Calculated properties

crystal, space group, case, theory, remark, result
Na4FeO4, P-1, (112) surface, "HSE06, as a correction to r2SCAN+rVV10", about 1.1 eV less on a face of like energy, HSE06-calculated ionization energy (IE) 5.09 eV; depth of the HSE06 conduction band edge below the vacuum level at the most stable surface 2.58 eV
CdZnSeS, R3m, (11-20) surface, "HSE06, as a correction to r2SCAN+rVV10", -, HSE06-calculated ionization energy (IE) 5.91 eV; depth of the HSE06 conduction band edge below the vacuum level at the most stable surface 4.20 eV
Ga2SiSe, I-42d, (110) surface, "HSE06, as a correction to r2SCAN+rVV10", about 0.5 eV less on a face of like energy, HSE06-calculated ionization energy (IE) 5.37 eV; depth of the HSE06 conduction band edge below the vacuum level at the most stable surface 3.57 eV
scheelite-type strontium molybdate(001) surface, I4_1/a, -, "HSE06, as a correction to r2SCAN+rVV10", -, HSE06-calculated ionization energy (IE) 8.23 eV; electron affinity (EA) from the HSE06 hybrid functional 3.00 eV
BiS2, C2/m, "(010) surface, atoms: as cut", "HSE06, as a correction to r2SCAN+rVV10", -, HSE06-calculated ionization energy (IE) 5.35 eV; electron affinity (EA) from the HSE06 hybrid functional 3.73 eV
Ca2Zr3O8(100) surface, C2/m, "atoms: as cut, against: SiC", "HSE06, as a correction to r2SCAN", -, HSE06-calculated ionization energy (IE) 3.52 eV; electron affinity (EA) from the HSE06 hybrid functional -1.88 eV
inverse spinel NiFe2O4, Imma, (110) surface, "HSE06, as a correction to r2SCAN+rVV10", -, HSE06-calculated ionization energy (IE) 6.34 eV; depth of the HSE06 conduction band edge below the vacuum level at the most stable surface 3.81 eV
orthorhombic zinc germanium nitride(010) surface, -, -, "HSE06, as a correction to r2SCAN", -, HSE06-calculated ionization energy (IE) 6.80 eV; electron affinity (EA) from the HSE06 hybrid functional 3.55 eV
12R-Cs2NaCrF6(01-12) surface, -, -, "HSE06, as a correction to r2SCAN+rVV10", -, HSE06-calculated ionization energy (IE) 6.05 eV; depth of the HSE06 conduction band edge below the vacuum level at the most stable surface 0.14 eV
K2Hg2NiBr8(11-1) surface, C2/m, -, "HSE06, as a correction to r2SCAN+rVV10", edges about 0.5 eV higher on a face of like energy, HSE06-calculated ionization energy (IE) 6.71 eV; depth of the HSE06 conduction band edge below the vacuum level at the most stable surface 3.82 eV
β-tellurium dioxide(001) surface, Pbca, -, "HSE06, as a correction to r2SCAN+rVV10", -, HSE06-calculated ionization energy (IE) 6.34 eV; depth of the HSE06 conduction band edge below the vacuum level at the most stable surface 3.00 eV
YZnAsO(102) surface, P4/nmm, -, "HSE06, as a correction to r2SCAN+rVV10", -, HSE06-calculated ionization energy (IE) 4.39 eV; electron affinity (EA) from the HSE06 hybrid functional 2.55 eV